Computed values

Within Boltzmann equation in r2SCAN, Sn$_{2}$MnLa$_{6}$S$_{14}$ (P3) is found to have a proportion of κ$_{L}$ due to wave-like phonon tunnelling at 300 K (Boltzmann equation, r2SCAN) of 16.51 % and a r2SCAN average phonon linewidth-to-frequency ratio at 300 K of 3.0 %.